[PET-OMat-S (machine-learned potential)] InGa2BN4 (R3m): enthalpy of formation = -0.2 eV per atom
[r2SCAN] BaSrCaPbSe4 (P1): enthalpy of formation = -1.9 eV per atom
[PBEsol] SrAg2S2 (C2/c) (remark: doubtful: it relaxed to a cell whose proportions differ from the given one's by over 8%): enthalpy of formation = -0.9 eV per atom
[LAK] TaTiSi (P-62m) (remark: doubtful: it includes the strain energy of another functional's geometry): enthalpy of formation = -0.6 eV per atom